r2SCAN gives In$_3$Mg$_8$ (space group C2/m) a NN Mg–Mg separation of 3.11 Å and a distance between the nearest magnesium and indium atoms of 3.13 Å.
r2SCAN with spin–orbit coupling gives KNbOCl4 (space group C2) a valence-band spin splitting of 6 meV and a conduction band spin-splitting energy of 0.00 meV.
r2SCAN gives Al$_2$Au$_7$Zn (space group I4/mmm) an incompressibility of 127 GPa.
r2SCAN predicts that NaInS2 (space group R-3m) has a modulus of the indium nuclear quadrupole coupling e²Qq/h of 20.6 MHz, a highest ν$_{NQR}$(In) of 3.43 MHz, a sulfur electric field gradient (V$_{zz}$) of -2.31 ×10²¹ V/m², a η$_Q$(S) of 0.00, a modulus of the sulfur nuclear quadrupole coupling e²Qq/h of 3.87 MHz and a highest ν$_{NQR}$(S) of 1.93 MHz.
r2SCAN gives BiPd$_2$Pt$_4$ (space group C2/m) a CIE L* of 85, an a* (CIELAB colour) of 0.00, a CIELAB b* of 4 and a CIE 1976 a,b chroma of 4.
r2SCAN gives TiO2(B) (space group C2/m) a 44 component of the elastic stiffness tensor in Voigt notation of 59.5 GPa, a 55 component of the elastic stiffness tensor in Voigt notation of 53.1 GPa, a 66 component of the elastic stiffness tensor in Voigt notation of 53.3 GPa, a 15 component of the elastic stiffness tensor in Voigt notation of 0.9 GPa, a 25 component of the elastic stiffness tensor in Voigt notation of -8.1 GPa and a 35 component of the elastic stiffness tensor in Voigt notation of 0.0 GPa.
r2SCAN+rVV10 gives Cs2BeGeSe4 (space group Fddd) a hole mass along the a-axis of 1.1 m_0 and a hole effective mass along b of 1.3 m_0.
r2SCAN+rVV10 predicts that C$_{12}$H$_{12}$Br$_2$N$_2$Zn (space group P$\bar{1}$) has an electron effective mass along an axis tilted 17 degrees from [111] of 4.2 m_0, an effective electron mass at 28° to the a direction of 6.8 m_0 and an electron effective mass along an axis tilted 17 degrees from [1$\bar{1}$1] of 15 m_0.
r2SCAN+U predicts that Li$_4$NiO$_6$Ti (space group C2) has an energy offset between the first and second valence bands of 0.02 eV.
r2SCAN gives C$_2$HoMo (space group Pnma) an unscreened free-electron (Drude) plasma energy of 3.31 eV, an unscreened plasma energy (minimum over polarisation directions) of 2.76 eV, a lowest volume plasmon energy E$_p$ of 17.13 eV, a solar energy absorption of an opaque layer of 49 %, a T$_{lum}$ (film thickness 10 nm) of 26 % and a width of the hyperbolic region of 0.00 eV.
r2SCAN+U+rVV10 shifted to the HSE06 gap gives Br$_3$RbV (space group P6$_3$cm) a n$_{⊥c}$ (λ = 589 nm) of 1.85 and an index of refraction for c-polarized light (589 nm) of 1.90.
r2SCAN+rVV10 gives C$_{10}$H$_{14}$MnO$_9$ (space group P$\bar{1}$) a ⟨q$_{Bader}$⟩(Mn) of 1.60 e, a ⟨q$_{Bader}$⟩(H) of 0.31 e, a ⟨q$_{Bader}$⟩(C) of 0.54 e and a ⟨q$_{Bader}$⟩(O) of -1.26 e.
r2SCAN+rVV10 gives S$_3$SbY (space group P2$_1$/m) a calculated bandgap energy of 0.99 eV.
r2SCAN+rVV10 gives C$_8$H$_{12}$N$_2$O$_4$S$_2$Zn (space group P2$_1$) a m$_e$* at 6° from the ab-plane normal of 5.4 m_0, an effective mass of electrons along the crystallographic b axis of 9.5 m_0 and an effective electron mass at 6° to the a direction of 10 m_0.
r2SCAN+rVV10 predicts that SbTe$_2$ (space group Cmce) has a distance between the nearest antimony and tellurium atoms of 3.04 Å.
r2SCAN gives NiPtTaTi (space group P4mm) an incompressibility of 205 GPa.